PtTlPb (space group F-43m) was studied in r2SCAN, for the best-conducting or the mean polarisation (remark: above a zero of ε1 at 0.83 eV that is too damped to count), where its ħω_p of the lowest plasmon (most conductive polarisation or polarisation average) equals 11.48 eV. Within PBE, Li$_6$PtTe$_2$ (space group Fm$\bar{3}$m) is found to have a magnetic moment per atom of 0.00 Bohr magnetons per atom. Rb$_2$Cu$_2$TiS$_4$ (space group P4$_2$/mcm) was studied in r2SCAN+rVV10, where its E$_{form}$ equals -1.25 eV per atom. Within HSE06, Cs2TiI6 (space group Fm-3m) is found to have a calculated bandgap energy of 1.79 eV. In experiments on it, the band gap is 1.02 eV. orthorhombic RbK2InP2 (space group Ibam, orthorhombic) (temperature: 800) was studied in PET-MAD, by classical dynamics, where its mean α$_L$ (300–800 K) from uMLIP molecular dynamics equals 25.2 ppm/°C. Cd2Nb2O7 (space group Ima2) was studied in r2SCAN, where its density equals 6.16 g/cm³, its E$_{hull}$ (compound itself excluded from the hull) equals 11 meV atom⁻¹ and its E$_{coh}$ per atom equals 5.52 eV per atom. In experiments on Cd2Nb2O7 (cubic, Fd-3m), the density is 6.2 g/cm³. LiTiIr$_2$ (space group P4/mmm) was studied in r2SCAN, where its density equals 13.52 g/cm³, its E$_{coh}$ per atom equals 5.70 eV per atom and its total density of states (TDOS) at E$_F$ equals 0.384 per eV per atom. ordered In$_{0.5}$Al$_{0.5}$Sb (space group P$\bar{4}$m2) (gap: HSE06, wavelength: 589, thickness: 500) was studied in r2SCAN+rVV10 with independent particles and HSE06's gap, where absorption reaches 1 per μm, where its threshold energy hν for an absorption coefficient of 1 per micron equals 1.36 eV. Within phonons alone in PBEsol, at 300 K, Li2Pt2H3 (space group Pmmm) is found to have an electronic mean free path ℓ at T = 300 K of 25.5 nm. YBr3(ClO2)2 (space group P-1) was studied in HSE06, where its calculated minimum direct energy gap equals 2.58 eV. Within HSE06, CaHfBr6 (space group P-31m) is found to have a calculated minimum direct energy gap of 3.77 eV. Hf2SiAsTe2 (space group P-4m2) was studied in r2SCAN, where its density equals 8.30 g/cm³, its E$_{hull}$ (compound itself excluded from the hull) equals 52 meV atom⁻¹, its E$_{coh}$ per atom equals 4.96 eV per atom and its total density of states (TDOS) at E$_F$ equals 0.21 per eV per atom.